First-principles data

Q: What does ωB97M-V//ωB97X-D3(BJ) give for the gas-phase bond fission of C2F5Br yielding CF2BrCF2 + F (parent molecule: bromopentafluoroethane) (remark: not checked against measurements)?
A: The bond dissociation energy at 0 K is 5.29 eV.

Q: What does LAK on r2SCAN geometries give for an O atom (bonded to 1 In and 2 Ga; to 1 In, 2 Ga and 1 Zn without the defect; 2.67 Å from the defect) at an O vacancy (charge +2; the missing O was bonded to 3 In and 1 Zn; nearest metals In at 2.3 Å, In at 2.3 Å, Zn at 2.6 Å, In at 2.6 Å and In at 3.7 Å) in a-InGaZnO (In:Ga:Zn = 5:1:3) (remark: such values missed their lab check; a learned potential made the glass)?
A: The quadrupole coupling C_Q of ¹⁷O is 4.20 MHz.